First-principles data

formula & case & method & remark & result \\
\hline
SiF3N(CH3)2 adsorbed on the Si-terminated HfSi(210) surface (b < c < a) & - & optB88-vdW//rev-vdW-DF2 & the same calculation in rev-vdW-DF2 missed its lab check on binding energies & Gibbs adsorption energy within the harmonic approximation at 200 °C and 10 Pa 0.39 eV; Gibbs adsorption energy within the harmonic approximation at 300 °C and 10 Pa 0.67 eV; Gibbs adsorption energy within the harmonic approximation at 400 °C and 10 Pa 0.95 eV \\
tetragonal (P42/nmc) ZrO2 with uncompensated vacancies on 3.12% of the O sites & clamped to the polar phase's (001) plane at 0% biaxial strain, in its own lowest orientation, Zr32O62 cell & PBEsol & not checked against measurements & pseudocubic short-axis length 5.052 Å; b_pc (a_pc ≤ b_pc ≤ c_pc) 5.055 Å; longest pseudocubic lattice constant 5.254 Å \\
In2O3 (amorphous) & O atom (neighbours In at 2.03 Å (which has 5 O), In at 2.19 Å (6 O), In at 2.21 Å (6 O), In at 2.22 Å (5 O); 2.58 Å from the defect) at an O vacancy (charge +2; the missing O was bonded to 4 In; nearest metals In at 1.9 Å, In at 2.3 Å, In at 2.6 Å, In at 2.8 Å and In at 3.0 Å) & r²SCAN & such values missed their lab check; a learned potential made the glass & C_Q(¹⁷O) 2.17 MHz; asymmetry η_Q of the quadrupole coupling tensor 0.50 \\
the reaction CC(O)CO* → CCO* + CO* on Mo(111) & - & RPBE//rev-vdW-DF2 & - & activation energy from the adsorbed reactant 0.51 eV \\